Simulation summary

Ruddlesden-Popper Sr2HfO4 / GGA-PBE / average volume per atom 15.6 Å³ per atom